First-principles data

Task: estimate the PBEsol ΔSCF on r2SCAN+rVV10 geometries result for a surface W atom (bonded to H and 10 W, and to C of the adsorbate; level with the adsorbate-free surface's top heavy atom) beside intact adsorbed Pt(MeCp)Me3 on bare W(110) (coverage 0.88 per nm²) (remark: its lab check passed, but had no case like this; partly dissociated, with a bond stretched by over 18%; at best metastable, as a reacted form is lower).
Answer: W 4f7/2 core-level binding energy relative to E_F (calibrated against one experimental peak) 31.18 eV and W 4f7/2 binding energy shift relative to the substrate peak -0.21 eV